Formula  Symmetry  System  Theory  Remark  Relative energy vs. the Cm ordering with 71% heteroatomic pairs [meV/atom]
AlZnAgSe<sub>3</sub>  Cm, #8  Cm ordering, 57% unlike pairs  LDA+U  doubtful: it includes the strain energy of another functional's geometry  10.03
AgCdInSe3  Cm  Cm order with 57% unlike pairs  TPSSh  doubtful: it includes the strain energy of another functional's geometry  5.331
GaCdAgTe<sub>3</sub>  Cm, #8  Cm ordering, 57% unlike pairs  r2SCAN  -  2.519
PbSnGe<sub>3</sub>Si  Cm, #8  Cm ordering, 57% unlike pairs  WC  doubtful: it includes the strain energy of another functional's geometry  1.682